r2SCAN+D3(BJ)-ATM gives the (110) face of MgSc$_3$Pd$_2$ in P4/mmm (11.9 Å film) a mean density of states in a window of roughly ±0.2 eV centred on E$_F$ of 0.833 states/eV per atom. DFT (PBEsol) gives Ir$_\text{Fe}$ in A-site-ordered perovskite YFe$_4$Cu$_3$O$_{12}$ (1 in 8) a mean density of states in a window of roughly ±0.4 eV centred on E$_F$ of 0.638 states/eV per atom, a spin polarisation near the Fermi level of -29.52 %, a total magnetization of the cell of 10.24 μ_B and a max. atomic spin moment m$_s$ of 1.326 μ_B. DFT (r2SCAN) predicts that the (11-20) surface of La2NiCuO6 in R-3 (5.4 Å film) has a surface energy γ of 1.10 J m⁻². DFT (r2SCAN) predicts that Bi substituting for Ge in α-quartz GeO2 in P3121 (1 in 9) has a ΔE$_{sub}$ of 3.65 eV. DFT (PBEsol) gives V$_3$InO$_6$ in R3 a net magnetization of 0.60 Bohr magnetons per atom. DFT (r2SCAN) gives the (11-20) surface of BaPd2Au in R-3m (11.6 Å film) a computed band gap E$_g$ of 0.00 eV. MACE-MPA-0+D3(BJ) (machine-learned potential) predicts that neutral V$_\text{Hf}$ (next to 3 Se and 3 Te) in Hf$_3$Se$_4$Te$_2$ in C2/m (27-atom cell, from the pure elements) has an energy of formation of 4.69 eV. DFT (r2SCAN) gives the (11-20) face of Ac$_2$S$_2$Te in P-3m1 (4.8 Å film) an ionization potential (IP) of 4.85 eV. PBEsol+DMFT predicts that La2PdNi3As4 in P-4m2 has a largest long-lived d-shell local moment in the paramagnetic state of 0.135 μ_B, a highest instantaneous on-site magnetic moment of the d electrons of 1.004 μ_B and a m*/m$_{band}$ of 1.266. DD-r2SCANH predicts that neutral N$_\text{S}$ in NiC$_2$N$_2$S$_2$ in C2/m (42-atom cell) has a computed highest occupied to lowest unoccupied eigenvalue gap of 1.508 eV, a total magnetization of the cell of 11 μ_B and a max. atomic spin moment m$_s$ of 1.594 μ_B. DFT (r2SCAN) gives Pb substituting for Al in TiAl2 in I4/mmm (1 in 18) a cell parameter a of 2.941 angstrom, a lattice parameter c of 11.38 angstrom, a mean dopant–neighbour distance over the 12 closest atoms of 2.925 angstrom and a volume change per atom of 3.042 %. DFT (r2SCAN) gives Sr$_3$CaZr$_4$N$_8$ in C2/m a ρ of 5.668 g/cm3, a mean NN distance of 2.336 angstrom, a cell parameter a of 9.688 angstrom, a lattice constant b of 9.690 angstrom, a lattice parameter c of 6.795 angstrom and an interaxial angle β in the conventional cell of 134.2 °. hybrid DFT (HSE06) predicts that the (010) surface of Ag2CdSiS3Se in Cm (7.8 Å film) has a computed band gap E$_g$ of 2.48 eV. DFT (PBEsol) predicts that the (110) face of YScAgCu in P4mm (7.2 Å film) has a surface energy γ of 1.23 J m⁻². HSE06+D3(BJ) predicts that an atomically thin sheet of ZrTe$_2$ in P6$_3$mc (3 layers) (remark: doubtful: the result may have an error that comes from the set-up or the analysis) has a vacuum work function of 4.90 eV. PET-OMat-S (machine-learned potential) gives In$_2$Ga$_3$PSb$_4$ in R3m a G$_{VRH}$ of 22.52 GPa, a Young's modulus (Voigt–Reuss–Hill average) of 57.41 GPa, a second-order elastic constant C$_{11}$ of 73.47 GPa, a second-order elastic constant C$_{12}$ of 27.54 GPa, a second-order elastic constant C$_{13}$ of 22.98 GPa and a second-order elastic constant C$_{33}$ of 88.91 GPa. hybrid DFT (HSE06) gives Cr$_\text{Cu}$ (site 1 of 2) in CuPtF$_6$ in P-1 (1 in 6) a total magnetization of the cell of 7 μ_B and a max. atomic spin moment m$_s$ of 2.581 μ_B. DFT (r2SCAN) gives a neutral Zr vacancy (6-fold site) in Zr10AlSnSb4 in C2 (32-atom cell) an average nearest-neighbor outward relaxation at the defect site of -0.124 angstrom and a maximum host-atom displacement of 0.146 angstrom. HISS predicts that Sn$_\text{Pb}$ in Cs$_2$PbCrCl$_6$ in I4/m (1 in 4) has a total magnetization of the cell of 16 μ_B and a max. atomic spin moment m$_s$ of 3.600 μ_B. hybrid DFT (HSE06) gives Ca$_3$Zn$_2$Si$_4$ in C2/m (remark: doubtful: it includes the strain energy of another functional's geometry) a formation energy per atom of -0.43 eV atom⁻¹. DFT (r2SCAN) gives neutral Te$_\text{Sc}$ (site 2 of 2) in Sc$_3$AsTe$_2$ in C2/c (36-atom cell) an average nearest-neighbor outward relaxation at the defect site of 0.197 angstrom and a maximum host-atom displacement of 0.894 angstrom. HISS predicts that the (100) face of Au$_9$Sn in C2/m (18.6 Å film) (remark: doubtful: it includes the strain energy of another functional's geometry) has a surface energy γ of 1.05 J m⁻². r2SCAN+rVV10 gives Ta$_6$Mo$_2$W$_3$Co in Immm a mean density of states in a window of roughly ±0.4 eV centred on E$_F$ of 0.600 states/eV per atom and an alloy formation enthalpy from the Immm parent compounds Ta$_6$Mo$_5$Co and Ta$_6$W$_5$Co of 7.741 meV per atom. SevenNet-0+D3(BJ) (machine-learned potential) gives Ba$_2$CdZnO$_2$S$_2$ in P3m1 a bulk modulus K of 57 GPa. DFT (PBEsol) predicts that the (10-10) face of YPtNi in P-62m (5.9 Å film) has a computed band gap E$_g$ of 0.00 eV. HSE06+D3 predicts that a sheet of MgSnSi2O6 in R3 (3 layers) has a cleaving energy of 0.36 J m⁻². TASK predicts that the (101) face of ordered PbS$_{0.5}$Se$_{0.5}$ in P4/nmm (12.3 Å film) has an ionization potential (IP) of 4.62 eV. hybrid DFT (HSE06) predicts that Sr2Hg4In2BiSb in Cm has a computed band gap E$_g$ of 0.00 eV. DSH gives Ti$_\text{Ga}$ in Ga$_2$S$_2$Te in I4$_1$md (1 in 12) a computed largest spacing between adjacent energy levels near the Fermi level of 2.778 eV, a computed highest occupied to lowest unoccupied eigenvalue gap of 2.778 eV, a total magnetization of the cell of 1 μ_B and a max. atomic spin moment m$_s$ of 0.878 μ_B. DFT (PBEsol) predicts that Cd$_\text{Nb}$ in lithium niobite (LiNbO$_2$) (1 in 8) (remark: doubtful) has a total magnetization of the cell of 0.250 μ_B and a max. atomic spin moment m$_s$ of 0.035 μ_B. rev-vdW-DF2 predicts that a neutral V vacancy (14-fold site) in V6Ge2P in P31m (27-atom cell) has a mean density of states in a window of roughly ±0.4 eV centred on E$_F$ of 0.808 states/eV per atom. DFT (r2SCAN) gives the (11-20) surface of MoRu2Co in P-6m2 (6.7 Å film) a vacuum work function of 4.18 eV.